{"formula": "Cd2STe", "sg": "R3m", "case": "+3% uniaxial strain along [1-100], other dimensions held", "xc": "PBEsol", "nearest-neighbor distance averaged over all atoms [Å]": 2.640, "minimum first-shell distance around Cd [Å]": 2.533, "first-shell Cd bond distance (max.) [Å]": 2.830}